Simulation summary

Task: estimate the DFT (r2SCAN) result for a free-standing 0.61 nm diameter [100] nanowire of NbP (I41md) (6 atoms per repeat, as Nb3P3).
Answer: fractional coordination loss 1 − ⟨Z⟩/Z_bulk of the ideal cut (neighbors within 3.06 Å) 33 % and proportion of under-coordinated atoms in the unrelaxed, as-cut geometry 100 %

Task: estimate the DFT (r2SCAN) result for a freestanding [100]-oriented nanowire, 0.87 nm in diameter, of Au (Fm3̄m) (14-atom repeat unit).
Answer: fractional coordination loss 1 − ⟨Z⟩/Z_bulk of the ideal cut (neighbors within 3.5 Å) 33 % and proportion of under-coordinated atoms in the unrelaxed, as-cut geometry 86 %

Q: What does DFT (r2SCAN) give for a freestanding [110]-oriented nanowire, 1.98 nm in diameter, of Al (Fm3̄m) (55-atom repeat unit)?
A: The fractional coordination loss 1 − ⟨Z⟩/Z_bulk of the ideal cut (neighbors within 3.38 Å) is 13 % and the proportion of under-coordinated atoms in the unrelaxed, as-cut geometry is 42 %.

Q: What does DFT (r2SCAN) give for a freestanding [100]-oriented nanowire, 0.43 nm in diameter, of nickel silicide NiSi₂ (Fm3̄m) (6-atom Ni₂Si₄ repeat unit)?
A: The fractional coordination loss 1 − ⟨Z⟩/Z_bulk of the ideal cut (neighbors within 2.8 Å) is 50 % and the proportion of under-coordinated atoms in the unrelaxed, as-cut geometry is 100 %.

Task: estimate the DFT (r2SCAN) result for a free-standing 1 nm diameter [010] nanowire of NiSi (Pnma) (22 atoms per repeat, as Ni11Si11).
Answer: fractional coordination loss 1 − ⟨Z⟩/Z_bulk of the ideal cut (neighbors within 2.72 Å) 24 % and proportion of under-coordinated atoms in the unrelaxed, as-cut geometry 64 %

Task: estimate the DFT (r2SCAN) result for a freestanding [100]-oriented nanowire, 0.47 nm in diameter, of titanium silicide TiSi₂ (Fddd) (axes chosen so that a < b < c, 6-atom Ti₂Si₄ repeat unit).
Answer: fractional coordination loss 1 − ⟨Z⟩/Z_bulk of the ideal cut (neighbors within 3.06 Å) 50 % and proportion of under-coordinated atoms in the unrelaxed, as-cut geometry 100 %

Q: What does DFT (r2SCAN) give for a freestanding [110]-oriented nanowire, 1.65 nm in diameter, of molybdenum silicide MoSi₂ (I4/mmm) (72-atom Mo₂₄Si₄₈ repeat unit)?
A: The fractional coordination loss 1 − ⟨Z⟩/Z_bulk of the ideal cut (neighbors within 3.13 Å) is 16 % and the proportion of under-coordinated atoms in the unrelaxed, as-cut geometry is 53 %.

Q: What does DFT (r2SCAN) give for a free-standing 1.65 nm diameter [110] nanowire of WSi2 (I4/mmm) (72 atoms per repeat, as W24Si48)?
A: The fractional coordination loss 1 − ⟨Z⟩/Z_bulk of the ideal cut (neighbors within 3.13 Å) is 16 % and the proportion of under-coordinated atoms in the unrelaxed, as-cut geometry is 53 %.

Task: estimate the DFT (r2SCAN) result for a freestanding [100]-oriented nanowire, 0.8 nm in diameter, of molybdenum nitride Mo₂N (I4₁/amd) (18-atom Mo₁₂N₆ repeat unit).
Answer: fractional coordination loss 1 − ⟨Z⟩/Z_bulk of the ideal cut (neighbors within 2.51 Å) 17 % and proportion of under-coordinated atoms in the unrelaxed, as-cut geometry 67 %